Crystal, Symmetry, System, Theory, Remark, Result, observed
Li4CuNCl2, No. 71, "(100) facet, 9.0 Å thick layer", SCAN, -, vacuum work function 3.2 eV, -
HfPdZn2, F-43m, "neutral Zn vacancy (next to 4 Pd and 4 Zn), 32-atom cell", PBEsol, -, N(E) within ~0.4 eV of E_F 0.444 states/eV per atom, -
WMoSn, I4/mmm, "neutral W vacancy, 30-atom cell", r2SCAN, -, N(E) within ~0.4 eV of E_F 0.454 states/eV per atom, -
Zr2Ge, P4/nmm, "(001) surface, 7.7 Å film", r2SCAN+rVV10, doubtful: it includes the strain energy of another functional's geometry, E_surf 2.0 J m⁻², -
CrFeNi6, No. 123, "gold substitutional on nickel (next to 2 Cr, 2 Fe and 8 Ni), 1 out of 24", r2SCAN+rVV10, -, N(E) within ~0.4 eV of E_F 0.858 states/eV per atom; spin polarization near the Fermi level 12.38 %; net μ_spin per cell 39.14 μB; largest single-site spin moment (m_max) 3.231 μB, -
Ti4C, R-3m, "(10-11) surface, 5.1 Å film", PBEsol, -, E_surf 2.2 J m⁻², -
TiMn2Ga5, I4/mmm, "(100) surface, 3.8 Å film", vdW-DF-C09, doubtful: it includes the strain energy of another functional's geometry, E_surf 1.9 J m⁻², -
ordered In0.5Ga0.5F3, No. 163, "neutral indium monovacancy, 48-atom supercell, referenced to the pure elements", PBEsol, -, E_f 13.2 eV, -
Y2MnAsO8, No. 119, "(100) facet, 7.1 Å thick layer", HSE06, -, theoretical energy gap 3.2 eV, -
Ba2Sr8Mg, No. 12, -, HSE12s, -, theoretical energy gap 0.0 eV, -
cobalt aluminide, No. 198, -, LDA, doubtful: it includes the strain energy of another functional's geometry, formation energy per atom -0.5 eV/atom, CoAl (ξ): formation enthalpy = -110 kJ/mol
CsKNaI3, No. 12, -, r2SCAN, -, K–neighbour distance averaged over the 6 closest atoms 3.500 Å; Na–neighbour distance averaged over the 6 closest atoms 3.381 Å, -